First-principles data

Q: What does PET-OMat-S (machine-learned potential) give for V(Ge)^0 in Sc2Ge2Te5 in P-3m1 (relative to the pure elements, supercell of 36 atoms) (remark: doubtful: it includes the strain energy of another functional's geometry)?
A: The formation energy is -0.73 eV.

Task: estimate the MACE-MPA-0 (machine-learned potential) result for V(Si)^0 (next to 9 Si, 2 Ta and 3 Ti) in TiTaSi4 in F222 (relative to the pure elements, supercell of 36 atoms).
Answer: formation energy 2.02 eV

Task: estimate the PET-OMat-S (machine-learned potential) result for V(N)^0 (site 1 of 3) in ordered Sc0.8In0.2N in R-3m (relative to the pure elements, supercell of 30 atoms).
Answer: formation energy 1.96 eV

Q: What does r²SCAN give for Te(Mo)^0 (next to 6 S) in Mo2S2SeTe in P3m1 (relative to the pure elements, supercell of 24 atoms) (remark: doubtful: it includes the strain energy of another functional's geometry)?
A: The formation energy is 5.95 eV.

Q: What does PET-OMat-S (machine-learned potential) give for V(Ni)^0 in PtNiSi in I-4m2 (relative to the pure elements, supercell of 24 atoms)?
A: The formation energy is 1.11 eV.

Q: What does PET-MAD-S 1.6 (machine-learned potential) give for a neutral P vacancy in NbP in I41md (36-atom cell, P-rich)?
A: The formation energy is 3.85 eV.

Q: What does DFT-LDA give for Pb(i)^0 in matlockite (PbFCl) in P4/nmm (relative to the pure elements, supercell of 24 atoms) (remark: doubtful: it includes the strain energy of another functional's geometry)?
A: The formation energy is 2.92 eV.

Q: What does SevenNet-l3i5 (machine-learned potential) give for V(O)^0 (site 2 of 4) in Y2TaNbO8 in C2 (relative to the pure elements, supercell of 24 atoms)?
A: The formation energy is 6.33 eV.

Q: What does PW91 give for a neutral Zr vacancy in a sheet of ZrS2 (36-atom cell, S-rich) (remark: doubtful: it includes the strain energy of another functional's geometry)?
A: The formation energy is 2.18 eV.

Q: What does PBE+D3(BJ) give for V(Se)^0 (next to 3 Ta) in TaMoS2Se2 in P3m1 (relative to the pure elements, supercell of 24 atoms)?
A: The formation energy is 2.51 eV.

Q: What does PET-OMAD-S+D3(BJ) (machine-learned potential) give for V(In)^0 (site 1 of 6) in ordered InP0.5As0.5 in Pmm2 (relative to the pure elements, supercell of 24 atoms)?
A: The formation energy is 3.43 eV.

Q: What does PBEsol+D3(BJ) give for Zn(i)^0 in ZnCdIn4O8 in F-43m (relative to the pure elements, supercell of 28 atoms) (remark: doubtful: it includes the strain energy of another functional's geometry)?
A: The formation energy is 2.11 eV.

Task: estimate the PBE+D3(BJ) result for V(Cu)^0 in θ-Al2Cu (Cu-rich environment, 24 atoms per supercell) (remark: doubtful: it includes the strain energy of another functional's geometry).
Answer: formation energy 1.16 eV

Task: estimate the GGA-PBE result for Ge(i)^0 in ordered Sn0.1Si0.4Ge0.5 in Cm (relative to the pure elements, supercell of 30 atoms) (remark: doubtful: it includes the strain energy of another functional's geometry).
Answer: formation energy 3.36 eV

Q: What does optB88-vdW give for Sb(i)^0 in InSbTe3 in R3m (relative to the pure elements, supercell of 35 atoms) (remark: doubtful: it includes the strain energy of another functional's geometry)?
A: The formation energy is 2.82 eV.

Task: estimate the DFT-LDA result for a neutral C interstitial in YSc3B8 in P6/mmm (24-atom cell, from the pure elements) (remark: doubtful: it includes the strain energy of another functional's geometry).
Answer: formation energy 2.00 eV

Task: estimate the PET-OMat-S+D3(BJ) (machine-learned potential) result for V(Hf)^0 in ordered Ti0.5Hf0.5O2 in Pmma (relative to the pure elements, supercell of 24 atoms).
Answer: formation energy 15.86 eV

Task: estimate the PBE+D3(BJ) result for a neutral Mg interstitial in Mg2Cd3Te5 in Cm (30-atom cell, from the pure elements) (remark: doubtful: it includes the strain energy of another functional's geometry).
Answer: formation energy 1.26 eV

Task: estimate the DFT-LDA result for V(Si)^0 (site 1 of 2) in ordered Sn0.25Si0.75O2 in Cmmm (relative to the pure elements, supercell of 24 atoms).
Answer: formation energy 13.67 eV

Q: What does GGA-PBEsol give for Sb(Bi)^0 in BiSbS3 in C2 (relative to the pure elements, supercell of 30 atoms)?
A: The formation energy is 0.16 eV.

Task: estimate the DFT-LDA result for a neutral Ga vacancy in zinc-blende GaP in F-43m (32-atom cell, Ga-rich) (remark: doubtful: it includes the strain energy of another functional's geometry).
Answer: formation energy 4.48 eV

Task: estimate the r²SCAN result for O(i)^0 in GeBiSbTe4 in C2/m (relative to the pure elements, supercell of 42 atoms) (remark: doubtful: it includes the strain energy of another functional's geometry).
Answer: formation energy -0.95 eV

Q: What does GGA-PBEsol give for V(Ge)^0 (site 1 of 3) in ordered Si0.5Ge0.375Sn0.125 in Pm (biaxial ε∥ = +0.75%, (100) plane in the ordered lattice's basis, cell size 32 atoms, μi at pure-element values) (remark: doubtful: it includes the strain energy of another functional's geometry)?
A: The formation energy is 1.94 eV.

Q: What does AM05 give for Y(i)^0 in β-yttrium disilicate (relative to the pure elements, supercell of 33 atoms) (remark: doubtful: it includes the strain energy of another functional's geometry)?
A: The formation energy is 3.65 eV.